Computed values

Within MS0, a (11-20) slab of BiMgO<sub>3</sub> (space group R-3, rhombohedral) (11.1 Å film) is found to have an electron affinity of 4.48 eV.

AlGaInN<sub>3</sub> (space group Imm2, orthorhombic) was studied in SevenNet-l3i5+D3(BJ) (machine-learned potential), where its volume equals 12.4 Å³ per atom.

Within DFT (LDA), neutral V<sub>Y</sub> (14-fold site) in InAg<sub>2</sub>Y<sub>5</sub> (space group I4/mcm, tetragonal) (32-atom cell, from the pure elements) (remark: doubtful: it includes the strain energy of another functional's geometry) is found to have a defect formation energy of 1.93 eV.

Mg<sub>2</sub>STe (space group I-42d, tetragonal) was studied in DFT-PBEsol, where its calculated band gap equals 2.39 eV.

Within DFT-PBEsol, Zn<sub>Si</sub> in TiSi<sub>2</sub> (space group P3<sub>2</sub>12, trigonal) (1 in 18) is found to have a substitution energy of 1.55 eV.

BaYZn2Ge2 (space group P63/mmc) was studied in DFT-PBEsol, where its density of states within about 0.4 eV of the Fermi level equals 0.528 states/eV per atom.

Within r2SCAN+D3(BJ), I<sub>Se</sub> (site 2 of 4) in Mo<sub>3</sub>TiSe<sub>8</sub> (space group P-6m2, hexagonal) (1 in 24) is found to have a lattice constant a of 3.350 Å, a lattice constant c of 25.96 Å, a mean distance from the doped site to its 3 nearest neighbours of 2.786 Å and a change in volume per atom of 0.993 %.

Neutral V<sub>Se</sub> (site 2 of 2) in Cu<sub>5</sub>AsSe<sub>6</sub> (space group C2/m, monoclinic) (36-atom cell, from the pure elements) was studied in PET-OMAD-S (machine-learned potential), where its defect formation energy equals 1.19 eV.

Within HISS, a (010) slab of SnZnPSb (space group Cc, monoclinic) (12.7 Å film) is found to have a calculated band gap of 1.06 eV.

Within SCAN, Al<sub>4</sub>NbTi (space group Pm, monoclinic) is found to have a density of states within about 0.4 eV of the Fermi level of 0.408 states/eV per atom.

Within DFT-PBEsol, ZnPd<sub>14</sub>As (space group Amm2, orthorhombic) is found to have a density of states within about 0.4 eV of the Fermi level of 1.172 states/eV per atom.

A (100)-oriented film of Ni<sub>5</sub>Rh<sub>4</sub> (about 8 Å thick ({110} on the underlying cubic axes)) was studied in DFT (r2SCAN), where its density of states within about 0.2 eV of the Fermi level equals 1.062 states/eV per atom, its spin polarisation near the Fermi level equals -51.32 % and its largest spin moment on one atom equals 1.184 μB.

Neutral V<sub>Te</sub> (site 1 of 2) in HgPb<sub>5</sub>Te<sub>6</sub> (space group C2/m, monoclinic) (36-atom cell, from the pure elements) was studied in mBEEF (remark: doubtful: it includes the strain energy of another functional's geometry), where its defect formation energy equals 0.40 eV.

A (010) slab of Ge<sub>6</sub>SiC (space group Cm, monoclinic) (5.6 Å film) was studied in HISS, where its density of states within about 0.2 eV of the Fermi level equals 0.166 states/eV per atom.

A (100) slab of Sn<sub>2</sub>Sc<sub>2</sub>Mg (space group P4/mbm, tetragonal) (11.1 Å film) was studied in DFT-PBEsol, where its work function equals 3.43 eV.

Within SCAN+rVV10, the (10-10) surface of TiNb2Mo4Al (space group R-3m) (6.5 Å film) is found to have a density of states within about 0.2 eV of the Fermi level of 1.099 states/eV per atom.